{"formula": "Au₂FeZr₅", "sg": "Pbam, No. 55", "xc": "r2SCAN meta-GGA", "states at Fermi level with spin-orbit coupling [per eV per atom]": 0.82}
{"formula": "Pd₂Rh₂La₅", "sg": "Cmce, No. 64", "xc": "r2SCAN meta-GGA", "electrons per atom (filled shells, La 5d)": 2.1, "band centre from the Fermi level (filled shells, La 5d) [eV]": -2.17, "electrons per atom (filled shells, La 4f)": 0.2, "band centre from the Fermi level (filled shells, La 4f) [eV]": -2.05, "electrons per atom (filled shells, Rh 4d)": 8.3, "band centre from the Fermi level (filled shells, Rh 4d) [eV]": -2.50}